{"compound": "indium antimonide", "system": "Ta interstitial", "method": "r2SCAN+rVV10", "Bader charge of the Ta atom (defect charge +2) [e]": 0.82}
{"compound": "HZO", "space_group": "#65", "system": "Ta-on-Hf substitution", "method": "r2SCAN meta-GGA", "Bader charge of the Ta atom (defect charge +1) [e]": 3.08, "Bader charge of the Ta atom (defect charge 0) [e]": 2.66, "Bader charge of the Ta atom (defect charge -2) [e]": 2.27, "Bader charge of the Ta atom (defect charge -3) [e]": 1.79}
{"compound": "ZnInGaO4", "space_group": "R3m", "system": "Ta on In's site", "method": "r2SCAN meta-GGA", "Bader charge of the Ta atom (defect charge +2) [e]": 3.07}
{"compound": "beta-gallium oxide", "space_group": "#12", "system": "Ta-on-Ga substitution, Wyckoff position 4i, 6-fold coordinated by O, average bond length 2.00 Å", "method": "r2SCAN meta-GGA", "Bader charge of the Ta atom (defect charge +2) [e]": 3.07}
{"compound": "As2Se3", "space_group": "C2/m", "system": "interstitial Ta", "method": "r2SCAN+rVV10", "Bader charge of the Ta atom (defect charge -1) [e]": 1.64}